DFT results

When MnIrCoGe (F-43m) (at 3 GPa) is calculated with LDA, the density of states within about 0.2 eV of the Fermi level is 0.453 states/eV per atom, the mean Fermi velocity is 3.702 10⁵ m/s, the spin polarisation near the Fermi level is 14.83 % and the largest spin moment on one atom is 3.172 μB.
When NbVMo2 (P4/mmm) is calculated with HSE06, the density of states within about 0.2 eV of the Fermi level is 0.574 states/eV per atom, the mean Fermi velocity is 7.212 10⁵ m/s, the shear modulus (Hill average) is 63.03 GPa, the Young's modulus (Hill average) is 173.9 GPa, the elastic constant C11 is 323.4 GPa and the elastic constant C12 is 240.4 GPa.
When HfTaSnSe6 (P3m1) is calculated with HSE06+D3(BJ), the density of states within about 0.2 eV of the Fermi level is 0.230 states/eV per atom.
When trigonal WTaN2 (P3m1) is calculated with HSE06, the density of states within about 0.2 eV of the Fermi level is 0.594 states/eV per atom and the mean Fermi velocity is 3.191 10⁵ m/s.